r2SCAN gives Tm3In [Pm-3m] a ρ of 9.57 g/cc and a D(E_F) of 0.879 per eV per atom.